Computed values

With MACE-MPA-0 (machine-learned potential), we obtain for MnCoS2 (space group R-3m) (remark: without LO-TO splitting) a highest-frequency Γ mode without LO–TO splitting of 217 cm-1.